Computed values

With GGA-PBEsol, we obtain for NaLi3TiS4 [P-43m] (remark: doubtful) an effective mass of electrons of 1.73 m_e.

With GGA-PBEsol, we obtain for hexagonal cesium rubidium sodium phosphide (CsRbNaP) [P6₃mc] an effective mass of electrons of 0.14 m_e.